According to ωB97M-V//r²SCAN+rVV10, the reaction Si-H* + HfI4 → Si-HfI3* + HI (ligand exchange on a hydrogen-ended surface) on Si(100) (2×1) surface with two H per dimer, one on each dimer atom (in-plane supercell area 1.18 nm²) (remark: not checked against measurements) has an adsorption energy before reaction (negative if bound) of -0.62 eV, a reaction energy (from the separated reactants to the separated products) of 1.15 eV, a reaction energy (from the separated reactants to the adsorbed products, before desorption) of 0.79 eV and a desorption energy of the gaseous product of 0.36 eV.

At the PBE0-D3(BJ)//ωB97X-D3(BJ) level, the gas-phase dissociative ionization e⁻ + GeH3 → GeH2 + H⁺ + 2 e⁻ (remark: not checked against measurements) shows a thermochemical threshold energy at 0 K of 16.09 eV.

At the ωB97M-V//r²SCAN+rVV10 level, the reaction N-H* + Ru(EtCp)(NC4H4) → N-Ru(EtCp)* + pyrrole (Ru(EtCp)(NC4H4) = (ethylcyclopentadienyl)(pyrrolyl)ruthenium) at a full inhibitor layer of acetic acid (bound by AcOH + NH2* → C2H3O2* + NH3; 4.3 per nm²), less one molecule per cell, on amorphous Si3N4 with 4.3 NH2 and 4.3 NH per 100 Å² of surface (in-plane cell area 1.16 nm²) (remark: not checked against measurements; its edge-sharing tetrahedra may be unusually reactive; one patch of a glass that a learned potential made; the slab has a lower form) shows a transition-state energy (relative to the separated reactants) of 1.10 eV, an activation barrier (from the adsorbed state) of 2.30 eV, a shift of the transition-state energy by the inhibitor (inhibited less uninhibited surface, each at its best site) of 0.62 eV, a reaction energy (from the separated reactants to the adsorbed products) of 0.88 eV and a reaction energy (from the separated reactants to the separated products) of 2.06 eV.

At the HSE06 on r²SCAN geometries level, an In atom (bonded to 5 O; to 6 O without the defect; 3.40 Å from the defect) at interstitial H (charge -1; as H on metal; nearest metals Ga at 1.8 Å, In at 2.0 Å, In at 2.7 Å, In at 3.1 Å and In at 3.4 Å) in amorphous indium gallium oxide with an atomic In:Ga ratio of 1:1 (remark: such values missed their lab check, which had only other elements; a learned potential made the glass; usually not the lowest form at this charge; includes a lasting rearrangement of the glass) shows a quadrupole coupling C_Q of ¹¹⁵In of 212 MHz.

At the rev-vdW-DF2 level, the CF2O/Rh(211) adsorption system (remark: this method missed its lab check; some starts fell apart, so it may be short-lived) shows an adsorption energy (negative if bound) of -0.87 eV and a formation energy (against H2O(g), CH4(g), HF(g) and H2(g)) of 1.89 eV.

According to HSE06, extra O atom at an interstitial site near the amorphous SiO2/amorphous InGaZnO4 interface (6.2 Å from interface 2 on the amorphous InGaZnO4 side, bonds to 1 In, 1 O, 1 Zn in charge state +2 and to 2 Ga, 1 In, 1 Zn in charge state -2) (remark: one site in one model; a metastable level; the defect moves or rebonds away from this site; this method missed its lab check; includes rebonding) has a vertical level above valence band of amorphous InGaZnO4 (charge +1 to 0) of 3.15 eV, a relaxation energy after the vertical transition (charge +1 to 0) of 2.03 eV and a mass-weighted displacement ΔQ between the charge states (+1/0) of 19.7 amu^½ Å.

At the r²SCAN+rVV10 level, Mg-doped polar orthorhombic Hf0.5Zr0.5O2 (Pca2₁) with Mg on 6.25% of cation sites and charge-compensating vacancies on 3.12% of O sites (single-domain (001) epitaxial film at -2% in-plane biaxial strain, single Hf15Zr15Mg2O62 SQS, 1 ∥ long axis, 3 ∥ polarization defined relative to the fluorite phase) (remark: not checked against measurements) shows an elastic constant C11 of 392 GPa, an elastic constant C22 of 404 GPa, an elastic constant C33 of 423 GPa, an elastic constant C23 of 154 GPa, an elastic constant C13 of 119 GPa and an elastic constant C12 of 189 GPa.

According to r²SCAN + SOC, La2MgNi2 (P4/mbm) (r2SCAN lattice parameters and atomic positions) has a ballistic conductance per area (across the (001) plane) of 0.469 ×10¹⁵ S/m², a ballistic conductance per area (across the (100) plane) of 0.379 ×10¹⁵ S/m², a ballistic conductance per area (across the (110) plane) of 0.381 ×10¹⁵ S/m², a ballistic conductance per area (across the (101) plane) of 0.470 ×10¹⁵ S/m² and a ballistic conductance per area (across the (111) plane) of 0.460 ×10¹⁵ S/m².